r2SCAN meta-GGA predicts that Li2 Mo4 Na1 Sc6 W9 (P4/mmm, No. 123) has a density of 9.11 g/cm³, an energy above competing phases of 47 meV/atom, a cohesive energy of 5.53 eV/atom and a states at Fermi level of 0.46 per eV per atom.